First-principles data

According to r²SCAN, the C-As pair (C_i–As_Si) in Si-I (M_tot = 1 μ_B at q = 0, M_tot = 0 μ_B at q = -1) (remark: it has rearranged away from the named sites; such values missed their lab check) has a PL FWHM (0 K, hole capture, initial charge -1) of 0.12 eV.
According to HISS, interstitial Fe in 4H-SiC (space group P63mc) (net spin 2 μB at charge 0 and 1 μB at charge -1) (remark: such values missed their lab check) has a PL FWHM (0 K, hole capture, initial charge -1) of 0.35 eV.
At the HISS level, the vacancy-Zr pair (V_O–Zr_Hf) in monoclinic HfO2 (4-coordinate O site, mean O–Hf bond length 2.20 Å, spin-only moments 0 μB (charge 0) and 1 μB (charge -1)) (remark: the host also self-traps holes; such values missed their lab check) shows a PL FWHM (0 K, hole capture, initial charge -1) of 0.50 eV.
At the r²SCAN level, Br on O's site in α-Al2O3 (space group R-3c) (net spin 1 μB at charge +2 and 0 μB at charge +1, in a metastable form at charge +1) (remark: one charge is never the lowest (negative U); such values missed their lab check) shows a free-to-bound emission linewidth at 0 K (electron capture in charge state +2) of 0.66 eV.
According to DD-r²SCAN, Ir on the Si site (Ir_Si) in α-quartz O2Si (space group P3_221) (spin magnetic moments of 0 and 1 μB in charge states +1 and 0, respectively, metastable in charge state 0) (remark: a lower electronic state was found; such values missed their lab check) has a PL FWHM (0 K, hole capture, initial charge 0) of 0.58 eV.
According to HISS, Os on the Si site (Os_Si) in beta-N4Si3 (spin magnetic moments of 2 and 1 μB in charge states -4 and -5, respectively, metastable in charge state -5) (remark: one charge is never the lowest (negative U); the spin is unsure; an unsure charge correction; such values missed their lab check) has a PL FWHM (0 K, hole capture, initial charge -5) of 0.54 eV.
At the HSE06 level, Co on Si's site in zinc-blende SiGe (space group F-43m) (an ordered alloy, net spin 1 μB at charge 0 and 2 μB at charge -1) (remark: may be a broken-symmetry spin state; such values missed their lab check) shows a free-to-bound emission linewidth at 0 K (electron capture in charge state 0) of 0.08 eV.
According to HISS, Co on the Ga site (Co_Ga) in GaInO4Zn (space group P2/m) (cation-ordered cell, M = 4 μB at charge 0, M = 3 μB at charge -1) (remark: such values missed their lab check) has a PL FWHM (0 K, hole capture, initial charge -1) of 0.52 eV.
At the HISS level, Si on N's site in wurtzite GaN (space group P63mc) (net spin 1 μB at charge +2 and 2 μB at charge +1, in a metastable form at charge +1) (remark: it has rearranged away from the named sites; one charge is never the lowest (negative U); the same atoms are lower as another defect; such values missed their lab check) shows a PL FWHM (0 K, hole capture, initial charge +1) of 0.36 eV.
At the r²SCAN level, a Zn monovacancy (V_Zn) in wurtzite OZn (M_tot = 3 μ_B at q = +1, M_tot = 2 μ_B at q = 0) (remark: one charge would lose its carrier to a band; depends on the cell's size; such values missed their lab check) shows a free-to-bound emission linewidth at 0 K (electron capture in charge state +1) of 0.29 eV.
According to r²SCAN, Ga on the P site (Ga_P) in ZB InP (spin magnetic moments of 0 and 1 μB in charge states +4 and +3, respectively, metastable in charge state +3) (remark: it has rearranged away from the named sites; one charge is never the lowest (negative U); such values missed their lab check) has a free-to-bound emission linewidth at 0 K (electron capture in charge state +4) of 0.09 eV.
At the HISS level, an Al monovacancy (V_Al) in w-AlN (M_tot = 2 μ_B at q = -1, M_tot = 1 μ_B at q = -2) (remark: such values missed their lab check) shows a free-to-bound emission linewidth at 0 K (electron capture in charge state -1) of 0.59 eV and a PL FWHM (0 K, hole capture, initial charge -2) of 0.58 eV.